formula  space group  method  V/N [Å³ per atom]
LaRh₂In  P6₃/mmc  DFT (r2SCAN)  20.8
NaTl₂TiF₆  I4/mmm  r2SCAN+U  15.4
Sr2PtZn3  Fmmm  DFT (r2SCAN)  24.1
PtAu₂Ga₂Sn₂  C2/m  DFT (r2SCAN)  20.4
Sr₃Au₂Zn₂P₄  P3̄m1  DFT (r2SCAN)  22.2
V₂Ni₉Al  P4/mmm  DFT (r2SCAN)  10.9
C₁₂H₈Br₂CoN₄  Pnnm  r2SCAN+rVV10  13.1
ordered Zr₃In₀.₇₅Al₀.₂₅  P4/mmm  DFT (r2SCAN)  21.9